the Pr-Os-Ag compound Pr5Os2Ag (I4/mcm, #140) was studied in DFT (r2SCAN), where its density equals 8.93 g/cm³, its energy above competing phases equals 9 meV/atom and its states at Fermi level equals 0.91 per eV per atom.

Experiment gives FeSi (P213) a density of 6.18 g/cm³. Within DFT-PBEsol, naquite (FeSi) is found to have a density of 6.53 g/cm³ and an energy above competing phases of -91 meV/atom.

Within DFT (r2SCAN), the Ti-Tc-Rh compound Ti3TcRh2 (P4/mmm, #123) is found to have a density of 8.41 g/cm³, an energy above competing phases of 5 meV/atom, a cohesive energy of 6.00 eV/atom and a states at Fermi level of 0.59 per eV per atom.

CrAu4 (I4/m) was studied in DFT (r2SCAN), where its density equals 16.35 g/cm³, its energy above competing phases equals -5 meV/atom, its cohesive energy equals 3.52 eV/atom and its states at Fermi level equals 0.25 per eV per atom.

LuAl3C3 (Pbca) was studied in DFT (r2SCAN), where its density equals 5.73 g/cm³, its energy above competing phases equals -86 meV/atom and its cohesive energy equals 5.89 eV/atom.

Sc3Fe7B2 (P63/mmc) was studied in DFT (r2SCAN), where its density equals 5.96 g/cm³, its energy above competing phases equals 49 meV/atom, its cohesive energy equals 5.02 eV/atom and its states at Fermi level equals 0.37 per eV per atom.

As measured, BaAl2Se4 (P4/nnc) has a density of 4.18 g/cm³ (directly measured density). BaAl2Se4 (Cccm) was studied in r²SCAN+rVV10, where its density equals 4.21 g/cm³, its energy above competing phases equals -57 meV/atom and its cohesive energy equals 4.45 eV/atom.

Within r²SCAN+rVV10, the titanium platinum nitride Ti3PtN (Cmcm, #63) is found to have a density of 8.63 g/cm³, an energy above competing phases of 39 meV/atom, a cohesive energy of 6.48 eV/atom and a states at Fermi level of 0.64 per eV per atom.

RbLiZnTe2 (I-4m2) was studied in r²SCAN+rVV10, where its density equals 4.71 g/cm³, its energy above competing phases equals -34 meV/atom and its cohesive energy equals 2.84 eV/atom.

Measurements on K2Cu(CO3)2 (Fdd2) find a density of 2.79 g/cm³ (single crystal). Within r²SCAN+U, K2Cu(CO3)2 (Fdd2, #43) is found to have a density of 2.82 g/cm³ and an energy above competing phases of -35 meV/atom.

the Pr-Sn compound PrSn2 (Cmmm, #65) was studied in DFT (r2SCAN), where its density equals 7.13 g/cm³, its energy above competing phases equals 71 meV/atom and its states at Fermi level equals 0.35 per eV per atom.

CdGa4Sb4S (R3m, #160) was studied in r²SCAN+rVV10, where its density equals 5.44 g/cm³, its energy above competing phases equals 8 meV/atom and its cohesive energy equals 3.09 eV/atom.

When NbCoSn (F-43m) is measured, the density is 8.54 g/cm³ (MgAgAs type, X-ray density). Within DFT (r2SCAN), NbCoSn half-Heusler is found to have a density of 8.62 g/cm³, an energy above competing phases of -157 meV/atom and a cohesive energy of 5.11 eV/atom.

Within r²SCAN+D4, the Ta-Al compound Ta8Al (R-3, #148) is found to have a density of 15.32 g/cm³, an energy above competing phases of 79 meV/atom and a states at Fermi level of 1.23 per eV per atom.

Within r²SCAN+rVV10, Zn2Al2S5 (P21) is found to have a density of 3.12 g/cm³, an energy above competing phases of 30 meV/atom and a cohesive energy of 4.05 eV/atom.

Within r²SCAN+rVV10, Y2GeAs (Cmcm) is found to have a density of 5.71 g/cm³, an energy above competing phases of 20 meV/atom, a cohesive energy of 5.35 eV/atom and a states at Fermi level of 0.31 per eV per atom.